First-principles data

formula; symmetry; theory; result
hexagonal hafnium molybdenum phosphide (HfMoP); No. 189; r2SCAN+rVV10; "D_calc 10.91 g/cc; energy relative to competing phases -89 meV/atom; cohesive energy 6.47 eV atom⁻¹; density of states at the Fermi energy 0.33 per eV per atom"
tetragonal AuGaSn intermetallic; No. 129; r2SCAN+rVV10; "D_calc 9.83 g/cc; energy relative to competing phases 48 meV/atom; cohesive energy 3.55 eV atom⁻¹; density of states at the Fermi energy 0.32 per eV per atom"
orthorhombic Ca2MgIr2 intermetallic; No. 71; r2SCAN meta-GGA; "D_calc 7.57 g/cc; energy relative to competing phases 15 meV/atom; cohesive energy 4.45 eV atom⁻¹; density of states at the Fermi energy 0.51 per eV per atom"
rhombohedral Bi2Sb2Se3; No. 166; optB86b-vdW; "D_calc 7.21 g/cc; energy relative to competing phases 4 meV/atom; density of states at the Fermi energy 0.03 per eV per atom"
tetragonal Mg3Ag4 intermetallic; No. 139; r2SCAN meta-GGA; "D_calc 6.72 g/cc; energy relative to competing phases 8 meV/atom; cohesive energy 2.55 eV atom⁻¹; density of states at the Fermi energy 0.27 per eV per atom"
half-Heusler TiPtSn; -; r2SCAN+rVV10; "D_calc 10.23 g/cc; energy relative to competing phases -244 meV/atom; cohesive energy 5.77 eV atom⁻¹"
CoOsS4; P21/c; r2SCAN meta-GGA; "D_calc 7.14 g/cc; energy relative to competing phases 10 meV/atom; cohesive energy 4.58 eV atom⁻¹; density of states at the Fermi energy 0.18 per eV per atom"
hexagonal Y5Si3C; No. 193; r2SCAN meta-GGA; "D_calc 4.49 g/cc; energy relative to competing phases 48 meV/atom; cohesive energy 5.41 eV atom⁻¹; density of states at the Fermi energy 0.70 per eV per atom"